Simulation summary

r²SCAN+U run on CoVO4 (C2/m), at 300 K finished: lattice thermal conductivity along the a axis = 21 W m-1 K-1, lattice thermal conductivity along the b axis = 28 W m-1 K-1, c-axis phonon thermal conductivity kph = 16 W m-1 K-1
r²SCAN+rVV10 run on SrCa₈As₆ (R3̄, no. 148), T = 600 K finished: κ_lat = 1.1 W m-1 K-1, lattice thermal conductivity without isotope scattering = 1.1 W m-1 K-1, κph with boundary scattering for 100 nm grains = 0.99 W m-1 K-1, phonon thermal diffusivity = 0.80 mm²/s, volumetric heat capacity at constant volume = 1.42 MJ/(m³ K), heat-capacity-weighted anharmonic phonon linewidth as a percentage of frequency = 5.8
r²SCAN+U+rVV10 run on CsNiBr₃ (cesium nickel tribromide) (P6₃/mmc, no. 194), T = 300 K finished: κ_lat = 1.1 W m-1 K-1, lattice thermal conductivity without isotope scattering = 1.1 W m-1 K-1, κph with boundary scattering for 100 nm grains = 0.99 W m-1 K-1, phonon thermal diffusivity = 0.82 mm²/s, volumetric heat capacity at constant volume = 1.35 MJ/(m³ K), heat-capacity-weighted anharmonic phonon linewidth as a percentage of frequency = 4.0
r²SCAN run on SrGaAsO (P6₃mc, no. 186), T = 300 K finished: κ_lat = 8.7 W m-1 K-1, lattice thermal conductivity without isotope scattering = 8.8 W m-1 K-1, κph with boundary scattering for 100 nm grains = 5.8 W m-1 K-1, phonon thermal diffusivity = 4.9 mm²/s, volumetric heat capacity at constant volume = 1.79 MJ/(m³ K), heat-capacity-weighted anharmonic phonon linewidth as a percentage of frequency = 0.92